Calculated properties

Calculations on 4H-SiC(000-1) with one H on each top C atom, after adsorbing 8.1 H per nm² (0.98 nm² surface cell) with HSE06//r²SCAN+rVV10 (remark: a rebuilt layer, which a real surface needn't reach; on the hexagonally stacked one of this polytype's two terraces; r2SCAN+rVV10 missed its lab check on level shifts) yield a valence band edge of the top half of the slab, referenced to the vacuum level of -5.08 eV and an E_CBM − E_vac for the slab's top half of -1.58 eV. Calculations on Ti on the Mg site paired with B on the Mg site in MgO (magnesium oxide) (charge -1, spin 1, about Cs symmetry, nucleus: Mg with 6 O at 1.96 to 2.14 Å, 6.64 Å from the atom with the most spin) with PBEsol on HSE06 geometries (remark: the isotropic part lacks core polarization) yield an isotropic hyperfine constant a(²⁵Mg) of -1.93 MHz and an axial component b of the ²⁵Mg hyperfine tensor (A∥ = A_iso + 2b) of -0.11 MHz. With harmonic transition-state theory on rev-vdW-DF2, we obtain for the reaction Ir(MeCp)(cod)* → Ir(MeCp)* + cod* on Ir(111) precovered with 1.2 (MeCp) per nm² (1.61 nm² cell, cod: 1,5-cyclooctadiene) (remark: this method missed its lab check on clean surfaces' barriers; a lower path, on which other bonds change too, may exist; DFT didn't follow the whole path; may be too fast, as any rise to the separated fragments isn't counted) a log10(k1/s⁻¹), forward step, T = 200 °C of -7.6, a log10(k1/s⁻¹), forward step, T = 300 °C of -4.0, a log10(k1/s⁻¹), forward step, T = 400 °C of -1.4 and a log10(sr) at 300 °C, with sr the reactive sticking coefficient without blocking by the layer of -11.7. Calculations on a missing O atom paired with In on the Zn site in ZnO (zinc oxide) (N↑ − N↓ equivalent to 0 μB at q = +3 and 1 μB at q = +2, higher-lying local minimum at q = +2) with HSE06 + one-dimensional multiphonon theory (remark: one charge is never the lowest (negative U); the pair isn't bound at some charges; one vibration describes it poorly; from an extrapolated curve; near or past the s-wave limit, so it only shows fast capture; such values missed their lab check badly, and real capture can be far faster) yield an electron capture cross section by direct multiphonon emission at 300 K for the defect in charge state +3 of 2.7e-12 cm², an electron capture cross section by direct multiphonon emission at 150 K for the defect in charge state +3 of 4.2e-12 cm², an electron capture cross section by direct multiphonon emission at 450 K for the defect in charge state +3 of 2.3e-12 cm², a direct multiphonon electron capture coefficient at 300 K for the defect in charge state +3 of 6.4e-05 cm³/s and an Ea of the electron capture cross section around 300 K, defect initially in charge state +3 of -0.01 eV. Calculations on a Zn atom (bonded to 4 O at 1.90 to 2.04 Å) in amorphous Ga-Zn mixed oxide with a molar Ga-to-Zn ratio of 1:2 (undefected host, quenched structure no. 4) with r2SCAN (remark: such values missed their lab check; a learned potential made the glass; the sign means little, as η is near 1) yield a ⁶⁷Zn quadrupolar coupling constant C_Q of 24.1 MHz and an EFG asymmetry parameter η of 0.90. With r²SCAN+rVV10//rev-vdW-DF2, we obtain for the CH3C(O)CHC(CH2)O elimination step Ru(CH3C(O)CHC(CH2)O)(acac)2* ⟶ Ru(acac)2* + CH3C(O)CHC(CH2)O* on a Ru(10-11) slab (acac: acetylacetonate) (remark: this method puts whole depositions too far uphill; close to its periodic image, so may depend on the cell's size) an energy change of the surface reaction, each species adsorbed on its own of -0.70 eV. With HSE06-D3(BJ)//r²SCAN+rVV10, we obtain for the ligand transfer F* + BCl3 → Cl* + BFCl2, which hands Cl to a top Al atom (originally bonded to 2 O and 2 F) on fluorinated α-Al2O3(0001) with 10.2 F/nm² (1.37 nm² surface cell) (remark: not checked against measurements; the starting site has a lower form) an adsorption energy before reaction (negative if bound) of -0.51 eV, a reaction energy from the separated reactants to the separated products of -0.46 eV, a ΔE from separated reactants to adsorbed products, prior to desorption of -0.75 eV and a desorption energy of the product molecule of 0.29 eV. Calculations on the etch step *TiF + *O + HF(g) + H2O(g) → *TiF-F + *O-H + H2O(g) (HF splitting its H-F bond over TiF and O, with H2O as the proton's relay) on surface-fluorinated rutile TiO2(110) with F coverages of 5.2 nm⁻² (terminal) and 5.2 nm⁻² (bridging) (1.15 nm² surface cell) with r²SCAN+rVV10 (remark: sensitive to the slab's thickness; the saddle covers only a later part of the step; the surface is metastable, as it has a lower form) yield a titanium-fluorine distance in the transition-state geometry, for the bond that forms of 1.82 Å, a O-H distance at the transition state (a bond that the reaction forms, shorter of two) of 0.97 Å, a O-H distance at the transition state (a bond that the reaction forms, longer of two) of 1.20 Å, a fluorine-hydrogen distance in the transition-state geometry, for the bond that breaks of 1.86 Å, an oxygen-hydrogen distance in the transition-state geometry, for the bond that breaks of 1.26 Å and a minimum possible magnitude of the TS imaginary frequency of 374 cm^-1. With B3LYP-D4/C-PCM, we obtain for the third intermediate in the aqueous cleavage of the Si-N bond of Si(NH2)F2-NHSiH3 (a cluster model of silicon nitride) by HF with HCl (3 further explicit waters, etchant at 1 mol/L, its parts already together, associative path; at this point: adduct) a r(Si–N_leaving) of 1.929 Å, a Si-O bond length (entering group) of 1.829 Å and a new bond–leaving group bond angle of 92 deg. Calculations on cubic zinc blende GaN with P replacing 2.08% of the anions (fully relaxed Ga48PN47 supercell) with HSE06 on r²SCAN+rVV10 geometries (remark: not checked against measurements) yield a valence band top measured from that of the wurtzite phase, using anion alignment of -0.11 eV and an E_CBM − E_CBM(wurtzite), aligned at the anions of -0.20 eV. Calculations on the ligand-loss step in which adsorbed Al(N(CH3)2)(EtCp) sheds its EtCp ring, which stays adsorbed, leaving Al(N(CH3)2)*, on the RuAl(110) surface terminated by both Al and Ru with harmonic transition-state theory on rev-vdW-DF2 (remark: this method missed its lab check on barriers; an adsorbate's ring lies on the surface, and has nearly left its metal; the barrier may be far too high, as the top wasn't joined to the reactant; no saddle, as the path falls straight to the products) yield a log10(k1/s⁻¹), forward step, T = 200 °C of 11.5, a log10(k1/s⁻¹), forward step, T = 300 °C of 12.0 and a log10(k1/s⁻¹), forward step, T = 400 °C of 12.4. With r2SCAN, we obtain for a free-standing 0.89 nm thick (100) film of TaC [Fm-3m] (4 atomic layers, 300 K, current along [001]) (remark: not checked against measurements) a Sharvin conductance per unit width with EF shifted by -0.2 eV of 9.69 G₀/nm, a Sharvin conductance per unit width with EF shifted by -0.1 eV of 9.96 G₀/nm, a Sharvin conductance per unit width with EF shifted by +0.1 eV of 10.5 G₀/nm and a Sharvin conductance per unit width with EF shifted by +0.2 eV of 10.8 G₀/nm. With HSE06, we obtain for Ta on the Zr site paired with N on the O site in monoclinic zirconia [P2_1/c] (charge -1, spin 1/2, on the O site with 4 Zr at a mean 2.21 Å, about C1 symmetry, nucleus: O with 2 Zr at 2.07 to 2.14 Å and 1 Ta at 2.10 Å, 2.1 Å from the atom with the most spin) a smallest-magnitude principal value of the ¹⁷O hyperfine tensor of -0.05 MHz, a ¹⁷O A-tensor eigenvalue of intermediate magnitude of 3.53 MHz, a largest-magnitude principal value of the ¹⁷O hyperfine tensor of 5.35 MHz and a core spin-polarisation contribution to A_iso(¹⁷O) of -0.35 MHz. With PBEsol, we obtain for diffusion of the interstitial O along the coincidence interface of Al-terminated θ-CuAl2(001) with Ta-terminated WC-type TaN(0001) (3:15 surface unit cells, twist angle 15°, in-plane strain in TaN of 0.1% and -3.7%) (remark: the same calculation in r2SCAN missed its lab check; an idealized interface) a defect segregation energy, E_seg, from the CuAl2 bulk to the boundary (negative for attraction) of -0.69 eV. Calculations on a freestanding [0001]-oriented nanowire, 1.07 nm in diameter, of hexagonal Ti (titanium) [P6_3/mmc] (24 atoms per period) with r2SCAN (remark: magnetic here, unlike the bulk, perhaps spuriously; functionals differ widely on its moments) yield a density of states at the Fermi level of 0.818 states/(eV atom). With PBEsol ΔSCF on r²SCAN+rVV10 geometries, we obtain for a Cl atom (in Cl5Si2; bonded to Si; one of 4 alike) of reacted Si2Cl6 (split into Cl5Si2 (on Al) and Cl (on Al)) on bare Al(111) surface (0.91 nm⁻² coverage) (remark: not checked against measurements; other products may be lower; a charge-transfer final state, so the main line may lie higher) a ΔBE(Cl 2p3/2) vs. Cl bonded to Si in Si2Cl6(g) (adsorbate-free surface work function Φ added) of -2.45 eV.